rock-salt tin monoarsenide (Fm-3m)
functional: r²SCAN
E_f: -0.06 eV/atom

CuAgGa4As2Te4 (C222)
functional: optPBE-vdW
E_f: -0.26 eV/atom

Zr3Zn4In2 (C2/m)
functional: DFT-LDA
remark: doubtful: it includes the strain energy of another functional's geometry
E_f: -0.33 eV/atom

Zr4FeAg (P4/mcc)
functional: r²SCAN
E_f: -0.01 eV/atom

Nb4Co5NiAl2 (Amm2)
functional: r²SCAN
E_f: -0.23 eV/atom

Ag2Cu3 (P4/mmm)
functional: GGA-PBEsol
E_f: 0.06 eV/atom

La6As3BiSb2 (C2/m)
functional: GGA-PBEsol
E_f: -1.31 eV/atom

Ta6VFe (I4/mmm)
functional: PET-OMat-S (machine-learned potential)
E_f: -0.03 eV/atom

IrAu2Zn6 (C2/m)
functional: GGA-PBEsol
E_f: -0.22 eV/atom

Ca4H3F5 (Pm)
functional: r²SCAN
E_f: -2.87 eV/atom

Al4NP3 (R3m)
functional: r²SCAN
E_f: -0.70 eV/atom

FeNi4Al (C2/m)
functional: DFT-LDA
remark: doubtful: it includes the strain energy of another functional's geometry
E_f: -0.26 eV/atom

Ti6Al2C (Fm-3m)
functional: GGA-PBEsol
E_f: -0.44 eV/atom

Pd3PtCu4 (Im-3m)
functional: GGA-PBEsol
E_f: -0.11 eV/atom

Ti2Mo3 (C2/m)
functional: GGA-PBEsol
E_f: -0.09 eV/atom

Au4Ag7Sb (C2/m)
functional: MS1
remark: doubtful: it includes the strain energy of another functional's geometry
E_f: -0.04 eV/atom

Ru2PtCuAl2 (P4/mmm)
functional: r2SCAN+rVV10+SOC
remark: doubtful: it includes the strain energy of another functional's geometry
E_f: -0.43 eV/atom

Mg6SSe5 (P31m)
functional: PBEsol+D3(BJ)
E_f: -1.25 eV/atom

Sc6IrO12 (R-3)
functional: MACE-MPA-0+D3(BJ) (machine-learned potential)
E_f: -3.15 eV/atom

Zr2CrWTa4C8 (P-1)
functional: MACE-MPA-0 (machine-learned potential)
E_f: -0.53 eV/atom

Ta5Nb2Co6 (R-3m)
functional: MACE-MPA-0 (machine-learned potential)
E_f: -0.26 eV/atom

W3Mo3Al2 (Pmm2)
functional: GGA-PBEsol
E_f: -0.16 eV/atom

HfNbPd (P4/nmm)
functional: BEEF-vdW
remark: doubtful: it includes the strain energy of another functional's geometry
E_f: -0.42 eV/atom

Fr2PdH6 (Fm-3m)
functional: MS1
remark: doubtful: it includes the strain energy of another functional's geometry
E_f: -0.28 eV/atom

MgYSc2Zn4 (R-3m)
functional: GGA-PBEsol
E_f: -0.30 eV/atom

Pt8ZnIn5Ga2 (Amm2)
functional: GGA-PBEsol
E_f: -0.41 eV/atom

Ta3Pt4 (I4/mmm)
functional: PET-OMAD-S (machine-learned potential)
E_f: -0.68 eV/atom

Y2Sc2BiTe3 (Cmmm)
functional: r²SCAN
E_f: -1.30 eV/atom

Cd4HgS3Te2 (Cm)
functional: BLYP
remark: doubtful: it includes the strain energy of another functional's geometry
E_f: -0.54 eV/atom

La2ZnGa2 (C2/m)
functional: SevenNet-0 (machine-learned potential)
E_f: -0.58 eV/atom

La3Co (Pnma)
functional: vdW-DF2
remark: doubtful: it includes the strain energy of another functional's geometry
E_f: -0.09 eV/atom

CaTl2I4 (C2/m)
functional: SevenNet-l3i5 (machine-learned potential)
E_f: -1.18 eV/atom